Crystal, Case, Functional, Remark, "log₁₀(k_TST/s⁻¹) per bond (80 °C, [etchant] = 1 M)", "log₁₀(k_TST/s⁻¹) per bond (160 °C, [etchant] = 1 M)"
Si-N cleavage reaction in the SiN_x wet etch by aqueous H3PO4 (model cluster Si(NH2)F2-N(SiH3)2), "3 additional explicit H₂O, etchant at 1 mol L⁻¹, associative reaction path", ωB97M-V/C-PCM//B3LYP-D4, this method missed its lab check; the change with temperature is unreliable; ωB97M-V's Si-N barriers are far below those from measured etch rates, 5.1, 4.4